DFT results

compound & symmetry & expt. & theory & result \\
\hline
Al$_{3}$PdTh & #107 & - & DFT-r2SCAN & calculated density 7.09 g cm⁻³; formation energy ΔE$_{cp}$ relative to the most competing phases -31 meV atom⁻¹; atomisation energy per atom 4.91 eV atom⁻¹; DOS at the Fermi level 0.24 per eV per atom \\
F$_{6}$MgMn & #148 & density 3.39 g/cm³ (LiSbF6 type, X-ray density) & r2SCAN+rVV10 & calculated density 3.56 g cm⁻³; formation energy ΔE$_{cp}$ relative to the most competing phases -80 meV atom⁻¹; atomisation energy per atom 4.49 eV atom⁻¹ \\
AlCTa$_{3}$ & #221 & - & DFT-r2SCAN & calculated density 12.42 g cm⁻³; formation energy ΔE$_{cp}$ relative to the most competing phases 409 meV atom⁻¹; atomisation energy per atom 7.16 eV atom⁻¹; DOS at the Fermi level 1.06 per eV per atom \\
Pd5Ge & C2/m & - & DFT-r2SCAN & calculated density 11.20 g cm⁻³; formation energy ΔE$_{cp}$ relative to the most competing phases -14 meV atom⁻¹; atomisation energy per atom 4.37 eV atom⁻¹; DOS at the Fermi level 0.48 per eV per atom \\